{"compound": "zinc-blende BeTe", "method": "Boltzmann equation in r2SCAN", "ratio of coherence conductivity κ_c to total lattice thermal conductivity κ_L at 300 K (BTE with the r2SCAN functional) [%]": 0.23, "ratio of maximum to minimum directional lattice thermal conductivity at 300 K from the Boltzmann transport equation with the r2SCAN functional": 1.00, "smallest principal value of the lattice thermal conductivity tensor at 300 K calculated with the r²SCAN functional [W/mK]": 77.3, "⟨Γ/ω⟩ (phonon BTE, r2SCAN, 300 K) [%]": 0.23, "κ_l,avg (300 K, phonon BTE, r2SCAN) [W/mK]": 77.28}
{"compound": "cubic ZnS", "experimental value": "thermal conductivity 27 W/(m K) (m-ZnS grade)", "method": "Boltzmann equation in r2SCAN", "ratio of coherence conductivity κ_c to total lattice thermal conductivity κ_L at 300 K (BTE with the r2SCAN functional) [%]": 1.07, "ratio of maximum to minimum directional lattice thermal conductivity at 300 K from the Boltzmann transport equation with the r2SCAN functional": 1.00, "lattice thermal conductivity along the least conductive direction at 300 K (BTE, r2SCAN) [W/mK]": 36.10, "⟨Γ/ω⟩ (phonon BTE, r2SCAN, 300 K) [%]": 1.78, "κ_l,avg (300 K, phonon BTE, r2SCAN) [W/mK]": 36.10, "mean phonon thermal conductivity κ_ph at 300 K and 20 nm grain size calculated with the r2SCAN functional [W/mK]": 4.54}
{"compound": "InO", "space_group": "I4/mmm", "method": "Boltzmann equation in r2SCAN", "ratio of coherence conductivity κ_c to total lattice thermal conductivity κ_L at 300 K (BTE with the r2SCAN functional) [%]": 1.23, "ratio of maximum to minimum directional lattice thermal conductivity at 300 K from the Boltzmann transport equation with the r2SCAN functional": 1.24, "lattice thermal conductivity along the least conductive direction at 300 K (BTE, r2SCAN) [W/mK]": 20.35, "⟨Γ/ω⟩ (phonon BTE, r2SCAN, 300 K) [%]": 1.85, "r²SCAN-calculated mean κ_ph at 300 K [W/mK]": 23.5}
{"compound": "Pb2Lu2O7", "space_group": "Fd-3m", "method": "Boltzmann equation in r2SCAN", "ratio of coherence conductivity κ_c to total lattice thermal conductivity κ_L at 300 K (BTE with the r2SCAN functional) [%]": 20.70, "ratio of maximum to minimum directional lattice thermal conductivity at 300 K from the Boltzmann transport equation with the r2SCAN functional": 1.00, "smallest principal value of the lattice thermal conductivity tensor at 300 K calculated with the r²SCAN functional [W/mK]": 2.72, "⟨Γ/ω⟩ (phonon BTE, r2SCAN, 300 K) [%]": 6.18, "κ_l,avg (300 K, phonon BTE, r2SCAN) [W/mK]": 2.72}
{"compound": "Ca5Sn2As6", "space_group": "Pbam", "method": "Boltzmann equation in r2SCAN+rVV10", "ratio of coherence conductivity κ_c to total lattice thermal conductivity κ_L at 300 K (BTE with the r2SCAN functional) [%]": 16.32, "ratio of maximum to minimum directional lattice thermal conductivity at 300 K from the Boltzmann transport equation with the r2SCAN functional": 2.56, "lattice thermal conductivity along the least conductive direction at 300 K (BTE, r2SCAN) [W/mK]": 0.81, "⟨Γ/ω⟩ (phonon BTE, r2SCAN, 300 K) [%]": 2.56, "average κ_lat (r2SCAN+vdW, 300 K) [W/mK]": 1.3}
{"compound": "MgHfN2", "space_group": "I41/amd", "method": "Boltzmann equation in r2SCAN+rVV10", "ratio of coherence conductivity κ_c to total lattice thermal conductivity κ_L at 300 K (BTE with the r2SCAN functional) [%]": 1.76, "⟨Γ/ω⟩ (phonon BTE, r2SCAN, 300 K) [%]": 1.50, "κ_l,avg (300 K, phonon BTE, r2SCAN) [W/mK]": 17.08}
{"compound": "Zn5In2Te8", "space_group": "I-4m2", "method": "Boltzmann equation in r2SCAN+rVV10", "ratio of coherence conductivity κ_c to total lattice thermal conductivity κ_L at 300 K (BTE with the r2SCAN functional) [%]": 2.10, "ratio of maximum to minimum directional lattice thermal conductivity at 300 K from the Boltzmann transport equation with the r2SCAN functional": 1.02, "lattice thermal conductivity along the least conductive direction at 300 K (BTE, r2SCAN) [W/mK]": 4.50, "⟨Γ/ω⟩ (phonon BTE, r2SCAN, 300 K) [%]": 1.30, "κ_l,avg (300 K, phonon BTE, r2SCAN) [W/mK]": 4.56}
{"compound": "Gd2O2Te", "space_group": "I4/mmm", "method": "Boltzmann equation in r2SCAN", "ratio of coherence conductivity κ_c to total lattice thermal conductivity κ_L at 300 K (BTE with the r2SCAN functional) [%]": 2.87, "⟨Γ/ω⟩ (phonon BTE, r2SCAN, 300 K) [%]": 2.16}
{"compound": "InSiSb", "space_group": "Imm2", "method": "Boltzmann equation in r2SCAN+rVV10", "ratio of coherence conductivity κ_c to total lattice thermal conductivity κ_L at 300 K (BTE with the r2SCAN functional) [%]": 0.40, "⟨Γ/ω⟩ (phonon BTE, r2SCAN, 300 K) [%]": 0.70}
{"compound": "spinel Mg2GeO4", "method": "Boltzmann equation in r2SCAN", "ratio of coherence conductivity κ_c to total lattice thermal conductivity κ_L at 300 K (BTE with the r2SCAN functional) [%]": 2.01, "ratio of maximum to minimum directional lattice thermal conductivity at 300 K from the Boltzmann transport equation with the r2SCAN functional": 1.00, "lattice thermal conductivity along the least conductive direction at 300 K (BTE, r2SCAN) [W/mK]": 34.27, "⟨Γ/ω⟩ (phonon BTE, r2SCAN, 300 K) [%]": 0.76, "r²SCAN-calculated mean κ_ph at 300 K [W/mK]": 34.27}
{"compound": "Mg4Nb2O9", "space_group": "P-3c1", "method": "Boltzmann equation in r2SCAN+rVV10", "ratio of coherence conductivity κ_c to total lattice thermal conductivity κ_L at 300 K (BTE with the r2SCAN functional) [%]": 7.56, "lattice thermal conductivity anisotropy κ_max/κ_min at 300 K (dispersion-corrected r2SCAN)": 1.05, "κ_lat along the lowest-conductivity axis (T = 300 K, r2SCAN+rVV10) [W/mK]": 8.05, "r2SCAN+vdW average phonon linewidth-to-frequency ratio at 300 K [%]": 1.7, "κ_l,avg (300 K, phonon BTE, r2SCAN) [W/mK]": 8.19}
{"compound": "HgCd4S5", "space_group": "R3m", "method": "Boltzmann equation in r2SCAN+rVV10", "ratio of coherence conductivity κ_c to total lattice thermal conductivity κ_L at 300 K (BTE with the r2SCAN functional) [%]": 7.32, "ratio of maximum to minimum directional lattice thermal conductivity at 300 K from the Boltzmann transport equation with the r2SCAN functional": 3.14, "lattice thermal conductivity along the least conductive direction at 300 K (BTE, r2SCAN) [W/mK]": 0.73, "⟨Γ/ω⟩ (phonon BTE, r2SCAN, 300 K) [%]": 4.23, "average κ_lat (r2SCAN+vdW, 300 K) [W/mK]": 1.78}
{"compound": "YZrO3", "space_group": "C2", "method": "Boltzmann equation in r2SCAN", "ratio of coherence conductivity κ_c to total lattice thermal conductivity κ_L at 300 K (BTE with the r2SCAN functional) [%]": 29.00, "ratio of maximum to minimum directional lattice thermal conductivity at 300 K from the Boltzmann transport equation with the r2SCAN functional": 1.10, "lattice thermal conductivity along the least conductive direction at 300 K (BTE, r2SCAN) [W/mK]": 2.53, "⟨Γ/ω⟩ (phonon BTE, r2SCAN, 300 K) [%]": 3.80, "κ_l,avg (300 K, phonon BTE, r2SCAN) [W/mK]": 2.66}
{"compound": "Mg3HgO4", "space_group": "Pmn21", "method": "Boltzmann equation in r2SCAN+rVV10", "ratio of coherence conductivity κ_c to total lattice thermal conductivity κ_L at 300 K (BTE with the r2SCAN functional) [%]": 3.00, "ratio of maximum to minimum directional lattice thermal conductivity at 300 K from the Boltzmann transport equation with the r2SCAN functional": 1.63, "κ_lat along the lowest-conductivity axis (T = 300 K, r2SCAN+rVV10) [W/mK]": 8.20, "⟨Γ/ω⟩ (phonon BTE, r2SCAN, 300 K) [%]": 1.10, "κ_l,avg (300 K, phonon BTE, r2SCAN) [W/mK]": 10.73}
{"compound": "Zr3SnO8", "space_group": "P-43m", "method": "Boltzmann equation in r2SCAN", "ratio of coherence conductivity κ_c to total lattice thermal conductivity κ_L at 300 K (BTE with the r2SCAN functional) [%]": 16.00, "ratio of maximum to minimum directional lattice thermal conductivity at 300 K from the Boltzmann transport equation with the r2SCAN functional": 1.00, "smallest principal value of the lattice thermal conductivity tensor at 300 K calculated with the r²SCAN functional [W/mK]": 4.17, "⟨Γ/ω⟩ (phonon BTE, r2SCAN, 300 K) [%]": 3.50, "κ_l,avg (300 K, phonon BTE, r2SCAN) [W/mK]": 4.17}
{"compound": "Zn5Se4S", "space_group": "R3m", "method": "Boltzmann equation in r2SCAN", "ratio of coherence conductivity κ_c to total lattice thermal conductivity κ_L at 300 K (BTE with the r2SCAN functional) [%]": 1.21, "ratio of maximum to minimum directional lattice thermal conductivity at 300 K from the Boltzmann transport equation with the r2SCAN functional": 1.17, "lattice thermal conductivity along the least conductive direction at 300 K (BTE, r2SCAN) [W/mK]": 13.28, "⟨Γ/ω⟩ (phonon BTE, r2SCAN, 300 K) [%]": 1.31, "κ_l,avg (300 K, phonon BTE, r2SCAN) [W/mK]": 14.81}
{"compound": "Sr4Hf3TiO12", "space_group": "P-1", "method": "Boltzmann equation in r2SCAN", "ratio of coherence conductivity κ_c to total lattice thermal conductivity κ_L at 300 K (BTE with the r2SCAN functional) [%]": 28.32, "ratio of maximum to minimum directional lattice thermal conductivity at 300 K from the Boltzmann transport equation with the r2SCAN functional": 1.09, "lattice thermal conductivity along the least conductive direction at 300 K (BTE, r2SCAN) [W/mK]": 2.44, "⟨Γ/ω⟩ (phonon BTE, r2SCAN, 300 K) [%]": 3.95, "κ_l,avg (300 K, phonon BTE, r2SCAN) [W/mK]": 2.57, "mean phonon thermal conductivity κ_ph at 300 K and 20 nm grain size calculated with the r2SCAN functional [W/mK]": 1.9}
{"compound": "Tm3Sc2Al3O12 garnet", "method": "Boltzmann equation in r2SCAN", "ratio of coherence conductivity κ_c to total lattice thermal conductivity κ_L at 300 K (BTE with the r2SCAN functional) [%]": 21.17, "ratio of maximum to minimum directional lattice thermal conductivity at 300 K from the Boltzmann transport equation with the r2SCAN functional": 1.00, "lattice thermal conductivity along the least conductive direction at 300 K (BTE, r2SCAN) [W/mK]": 4.35, "⟨Γ/ω⟩ (phonon BTE, r2SCAN, 300 K) [%]": 1.88, "κ_l,avg (300 K, phonon BTE, r2SCAN) [W/mK]": 4.35, "mean phonon thermal conductivity κ_ph at 300 K and 20 nm grain size calculated with the r2SCAN functional [W/mK]": 1.96}
{"compound": "LiBC", "space_group": "P63/mmc", "method": "Boltzmann equation in r2SCAN", "ratio of coherence conductivity κ_c to total lattice thermal conductivity κ_L at 300 K (BTE with the r2SCAN functional) [%]": 0.00, "ratio of maximum to minimum directional lattice thermal conductivity at 300 K from the Boltzmann transport equation with the r2SCAN functional": 4.77, "lattice thermal conductivity along the least conductive direction at 300 K (BTE, r2SCAN) [W/mK]": 27.11, "mean fractional phonon linewidth ⟨Γ/ω⟩ at T = 300 K from r²SCAN [%]": 0.7, "r²SCAN-calculated mean κ_ph at 300 K [W/mK]": 95.3}
{"compound": "Mg2ZnO3", "space_group": "P-3m1", "method": "Boltzmann equation in r2SCAN", "ratio of coherence conductivity κ_c to total lattice thermal conductivity κ_L at 300 K (BTE with the r2SCAN functional) [%]": 3.94, "ratio of maximum to minimum directional lattice thermal conductivity at 300 K from the Boltzmann transport equation with the r2SCAN functional": 1.58, "lattice thermal conductivity along the least conductive direction at 300 K (BTE, r2SCAN) [W/mK]": 9.06, "⟨Γ/ω⟩ (phonon BTE, r2SCAN, 300 K) [%]": 1.92, "κ_l,avg (300 K, phonon BTE, r2SCAN) [W/mK]": 12.58, "mean phonon thermal conductivity κ_ph at 300 K and 20 nm grain size calculated with the r2SCAN functional [W/mK]": 6.46}
{"compound": "orthorhombic perovskite YScO3", "experimental value": "YScO3 (cubic sesquioxide, Ia-3): thermal conductivity 4.1 W/(m K) (single crystal, undoped)", "method": "Boltzmann equation in r2SCAN", "ratio of coherence conductivity κ_c to total lattice thermal conductivity κ_L at 300 K (BTE with the r2SCAN functional) [%]": 15.75, "ratio of maximum to minimum directional lattice thermal conductivity at 300 K from the Boltzmann transport equation with the r2SCAN functional": 1.04, "lattice thermal conductivity along the least conductive direction at 300 K (BTE, r2SCAN) [W/mK]": 3.64, "mean fractional phonon linewidth ⟨Γ/ω⟩ at T = 300 K from r²SCAN [%]": 3.4, "κ_l,avg (300 K, phonon BTE, r2SCAN) [W/mK]": 3.70}
{"compound": "MgCd3Te4", "space_group": "Amm2", "method": "Boltzmann equation in r2SCAN+rVV10", "ratio of coherence conductivity κ_c to total lattice thermal conductivity κ_L at 300 K (BTE with the r2SCAN functional) [%]": 2.00, "ratio of maximum to minimum directional lattice thermal conductivity at 300 K from the Boltzmann transport equation with the r2SCAN functional": 1.12, "lattice thermal conductivity along the least conductive direction at 300 K (BTE, r2SCAN) [W/mK]": 3.69, "⟨Γ/ω⟩ (phonon BTE, r2SCAN, 300 K) [%]": 1.90, "average κ_lat (r2SCAN+vdW, 300 K) [W/mK]": 3.92}
{"compound": "Mg7SiN6", "space_group": "Ibam", "method": "Boltzmann equation in r2SCAN", "ratio of coherence conductivity κ_c to total lattice thermal conductivity κ_L at 300 K (BTE with the r2SCAN functional) [%]": 10.67, "ratio of maximum to minimum directional lattice thermal conductivity at 300 K from the Boltzmann transport equation with the r2SCAN functional": 1.22, "lattice thermal conductivity along the least conductive direction at 300 K (BTE, r2SCAN) [W/mK]": 7.33, "⟨Γ/ω⟩ (phonon BTE, r2SCAN, 300 K) [%]": 1.89, "r²SCAN-calculated mean κ_ph at 300 K [W/mK]": 8.35}
{"compound": "La3AgSnS7", "space_group": "P63", "method": "Boltzmann equation in r2SCAN+rVV10", "ratio of coherence conductivity κ_c to total lattice thermal conductivity κ_L at 300 K (BTE with the r2SCAN functional) [%]": 8.96, "ratio of maximum to minimum directional lattice thermal conductivity at 300 K from the Boltzmann transport equation with the r2SCAN functional": 1.84, "lattice thermal conductivity along the least conductive direction at 300 K (BTE, r2SCAN) [W/mK]": 1.55, "⟨Γ/ω⟩ (phonon BTE, r2SCAN, 300 K) [%]": 1.95, "κ_l,avg (300 K, phonon BTE, r2SCAN) [W/mK]": 1.98}
{"compound": "YMoB4", "space_group": "Pbam", "method": "Boltzmann equation in r2SCAN", "ratio of coherence conductivity κ_c to total lattice thermal conductivity κ_L at 300 K (BTE with the r2SCAN functional) [%]": 0.67, "ratio of maximum to minimum directional lattice thermal conductivity at 300 K from the Boltzmann transport equation with the r2SCAN functional": 1.25, "lattice thermal conductivity along the least conductive direction at 300 K (BTE, r2SCAN) [W/mK]": 39.16, "mean fractional phonon linewidth ⟨Γ/ω⟩ at T = 300 K from r²SCAN [%]": 0.4, "r²SCAN-calculated mean κ_ph at 300 K [W/mK]": 43.56}
{"compound": "CaCd2ZnSe4", "space_group": "I-4", "method": "Boltzmann equation in r2SCAN+rVV10", "ratio of coherence conductivity κ_c to total lattice thermal conductivity κ_L at 300 K (BTE with the r2SCAN functional) [%]": 6.00, "ratio of maximum to minimum directional lattice thermal conductivity at 300 K from the Boltzmann transport equation with the r2SCAN functional": 1.29, "lattice thermal conductivity along the least conductive direction at 300 K (BTE, r2SCAN) [W/mK]": 1.63, "⟨Γ/ω⟩ (phonon BTE, r2SCAN, 300 K) [%]": 2.40, "average κ_lat (r2SCAN+vdW, 300 K) [W/mK]": 1.95}
{"compound": "CaCo2O4", "space_group": "Pnma", "method": "Boltzmann equation in r2SCAN", "ratio of coherence conductivity κ_c to total lattice thermal conductivity κ_L at 300 K (BTE with the r2SCAN functional) [%]": 1.52, "ratio of maximum to minimum directional lattice thermal conductivity at 300 K from the Boltzmann transport equation with the r2SCAN functional": 2.71, "lattice thermal conductivity along the least conductive direction at 300 K (BTE, r2SCAN) [W/mK]": 18.23, "⟨Γ/ω⟩ (phonon BTE, r2SCAN, 300 K) [%]": 0.56, "r²SCAN-calculated mean κ_ph at 300 K [W/mK]": 28.91}
{"compound": "Na4Ge2Te5", "space_group": "P-1", "method": "Boltzmann equation in r2SCAN", "ratio of coherence conductivity κ_c to total lattice thermal conductivity κ_L at 300 K (BTE with the r2SCAN functional) [%]": 21.00, "ratio of maximum to minimum directional lattice thermal conductivity at 300 K from the Boltzmann transport equation with the r2SCAN functional": 1.33, "lattice thermal conductivity along the least conductive direction at 300 K (BTE, r2SCAN) [W/mK]": 0.45, "⟨Γ/ω⟩ (phonon BTE, r2SCAN, 300 K) [%]": 5.89, "r²SCAN-calculated mean κ_ph at 300 K [W/mK]": 0.541}
{"compound": "BaCoTeO6", "space_group": "P312", "method": "Boltzmann equation in r2SCAN", "ratio of coherence conductivity κ_c to total lattice thermal conductivity κ_L at 300 K (BTE with the r2SCAN functional) [%]": 13.11, "⟨Γ/ω⟩ (phonon BTE, r2SCAN, 300 K) [%]": 5.14}
{"compound": "Mg3NiO4", "space_group": "Pm-3m", "method": "Boltzmann equation in r2SCAN", "ratio of coherence conductivity κ_c to total lattice thermal conductivity κ_L at 300 K (BTE with the r2SCAN functional) [%]": 1.57, "mean fractional phonon linewidth ⟨Γ/ω⟩ at T = 300 K from r²SCAN [%]": 0.8}
{"compound": "InGa3Te4", "space_group": "P63mc", "method": "Boltzmann equation in r2SCAN+rVV10", "ratio of coherence conductivity κ_c to total lattice thermal conductivity κ_L at 300 K (BTE with the r2SCAN functional) [%]": 0.47, "ratio of maximum to minimum directional lattice thermal conductivity at 300 K from the Boltzmann transport equation with the r2SCAN functional": 21.81, "lattice thermal conductivity along the least conductive direction at 300 K (BTE, r2SCAN) [W/mK]": 0.54, "⟨Γ/ω⟩ (phonon BTE, r2SCAN, 300 K) [%]": 0.78, "κ_l,avg (300 K, phonon BTE, r2SCAN) [W/mK]": 8.05}
{"compound": "Cu2HgSiS4", "space_group": "Pmn21", "method": "Boltzmann equation in r2SCAN", "ratio of coherence conductivity κ_c to total lattice thermal conductivity κ_L at 300 K (BTE with the r2SCAN functional) [%]": 10.37, "⟨Γ/ω⟩ (phonon BTE, r2SCAN, 300 K) [%]": 4.11, "κ_l,avg (300 K, phonon BTE, r2SCAN) [W/mK]": 1.41}